Computed values

| Compound | Symmetry | Functional | Remark | Result |
|---|---|---|---|---|
| Pt8In | I4/mmm | r2SCAN meta-GGA | - | elongation of the equilibrium crystal shape 1.02; flatness of the equilibrium crystal habit 1; fraction of the Wulff shape covered by the predominant {hkl} family 53.1 %; weighted surface energy γ̄ (Wulff shape) 1.66 J m⁻²; formation energy at a particle size of 5 nm 0.015 eV/atom; sphericity of the equilibrium crystal shape 0.94 |
| Na2NbI6 | R-3, rhombohedral | r2SCAN+rVV10 | - | elongation of the equilibrium crystal shape 1; flatness of the equilibrium crystal habit 1.89; fraction of the Wulff shape covered by the predominant {hkl} family 34 %; weighted surface energy γ̄ (Wulff shape) 0.16 J m⁻²; formation energy at a particle size of 5 nm -0.887 eV/atom; sphericity of the equilibrium crystal shape 0.87 |
| Sc2Ir12Si7 | P-6 | r2SCAN meta-GGA | - | elongation of the equilibrium crystal shape 1; flatness of the equilibrium crystal habit 1.068; weighted surface energy γ̄ (Wulff shape) 2.23 J m⁻²; formation energy at a particle size of 5 nm -0.594 eV/atom; sphericity of the equilibrium crystal shape 0.95 |
| HfTi2N2 | Immm, orthorhombic | r2SCAN meta-GGA | - | elongation of the equilibrium crystal shape 1.05; flatness of the equilibrium crystal habit 1.01; fraction of the Wulff shape covered by the predominant {hkl} family 65 %; weighted surface energy γ̄ (Wulff shape) 1.90 J m⁻²; formation energy at a particle size of 5 nm -1.465 eV/atom |
| MgHg3Te4 | P-43m, cubic | r2SCAN+rVV10 | - | elongation of the equilibrium crystal shape 1; flatness of the equilibrium crystal habit 1; weighted surface energy γ̄ (Wulff shape) 0.247 J m⁻²; formation energy at a particle size of 5 nm -0.295 eV/atom |
| Ag2PbZnTe3S | Cm, monoclinic | r2SCAN+rVV10 | with most of the surface rearranged | elongation of the equilibrium crystal shape 1.07; flatness of the equilibrium crystal habit 1.043; fraction of the Wulff shape covered by the predominant {hkl} family 15 %; weighted surface energy γ̄ (Wulff shape) 0.36 J m⁻²; formation energy at a particle size of 5 nm -0.117 eV/atom; sphericity of the equilibrium crystal shape 0.97 |
| Sc4TiN5 | I4/mmm | r2SCAN+rVV10 | - | elongation of the equilibrium crystal shape 1.01; flatness of the equilibrium crystal habit 1; weighted surface energy γ̄ (Wulff shape) 1.57 J m⁻²; formation energy at a particle size of 5 nm -2.042 eV/atom; sphericity of the equilibrium crystal shape 0.81 |
| ThSc2Fe9 | R-3m | r2SCAN meta-GGA | - | elongation of the equilibrium crystal shape 1.007; flatness of the equilibrium crystal habit 1; fraction of the Wulff shape covered by the predominant {hkl} family 29 %; weighted surface energy γ̄ (Wulff shape) 2.01 J m⁻²; formation energy at a particle size of 5 nm 0.150 eV/atom; sphericity of the equilibrium crystal shape 0.98 |
| B27 TiSi | - | r2SCAN+rVV10 | - | elongation of the equilibrium crystal shape 1.17; flatness of the equilibrium crystal habit 1.01; fraction of the Wulff shape covered by the predominant {hkl} family 35 %; weighted surface energy γ̄ (Wulff shape) 2.063 J m⁻²; formation energy at a particle size of 5 nm -0.572 eV/atom; sphericity of the equilibrium crystal shape 0.92 |
| Ta4GaB | P4/mcc, tetragonal | r2SCAN meta-GGA | - | elongation of the equilibrium crystal shape 1.01; flatness of the equilibrium crystal habit 1; fraction of the Wulff shape covered by the predominant {hkl} family 29 %; weighted surface energy γ̄ (Wulff shape) 2.94 J m⁻²; formation energy at a particle size of 5 nm -0.150 eV/atom; sphericity of the equilibrium crystal shape 0.97 |
| Li5SnP3 | C2/c, monoclinic | r2SCAN meta-GGA | - | elongation of the equilibrium crystal shape 1.13; flatness of the equilibrium crystal habit 1.1; fraction of the Wulff shape covered by the predominant {hkl} family 59 %; weighted surface energy γ̄ (Wulff shape) 0.41 J m⁻²; formation energy at a particle size of 5 nm -0.563 eV/atom; sphericity of the equilibrium crystal shape 0.84 |
| Sr3Mn2O7 | I4/mmm | r2SCAN meta-GGA | - | elongation of the equilibrium crystal shape 1; flatness of the equilibrium crystal habit 1.72; fraction of the Wulff shape covered by the predominant {hkl} family 47 %; formation energy at a particle size of 5 nm -2.605 eV/atom; contribution of {001} to the surface area of the equilibrium crystal shape (ECS) 47.1 % |
| Sc4GeSe3 | I4/mmm, tetragonal | r2SCAN+rVV10 | - | elongation of the equilibrium crystal shape 1.05; flatness of the equilibrium crystal habit 1; weighted surface energy γ̄ (Wulff shape) 0.803 J m⁻²; formation energy at a particle size of 5 nm -1.541 eV/atom; sphericity of the equilibrium crystal shape 0.82 |
| Zn4Se3S | P-43m, cubic | r2SCAN+rVV10 | - | elongation of the equilibrium crystal shape 1; flatness of the equilibrium crystal habit 1; fraction of the Wulff shape covered by the predominant {hkl} family 98.6 %; weighted surface energy γ̄ (Wulff shape) 0.58 J m⁻²; formation energy at a particle size of 5 nm -0.752 eV/atom; sphericity of the equilibrium crystal shape 0.91 |
| Lu2OsIr3 | P63/mmc | r2SCAN+rVV10 | - | elongation of the equilibrium crystal shape 1; flatness of the equilibrium crystal habit 1.022; fraction of the Wulff shape covered by the predominant {hkl} family 40 %; weighted surface energy γ̄ (Wulff shape) 2.63 J m⁻²; formation energy at a particle size of 5 nm -0.426 eV/atom; sphericity of the equilibrium crystal shape 0.98 |
| CuC2N3H2 | P-1, triclinic | r2SCAN+rVV10 | - | elongation of the equilibrium crystal shape 1.02; flatness of the equilibrium crystal habit 2.74; fraction of the Wulff shape covered by the predominant {hkl} family 47 %; weighted surface energy γ̄ (Wulff shape) 0.32 J m⁻²; formation energy at a particle size of 5 nm 0.093 eV/atom; sphericity of the equilibrium crystal shape 0.79 |